First-principles data

Cl6CsIrSr (P312, #149) was studied in r2SCAN+rVV10, where its hole mass (in the ab plane) equals 11 m_e and its hole mass (along c) equals 14 m_e.

CSc20Si12 (P2/m, #10) was studied in r²SCAN, where its bulk modulus equals 93 GPa.

Within r2SCAN+rVV10, Br2C6F4 (P2_1/c, #14) is found to have an energy above hull of 286 meV/atom, a cohesive energy of 4.96 eV/atom and a density of 2.82 g/cm³.

Within r²SCAN, Al8Au4BaGe (P4mm, #99) is found to have a permittivity at 633 nm (ε1) of 1.4 and a permittivity at 633 nm (ε2) of 9.7.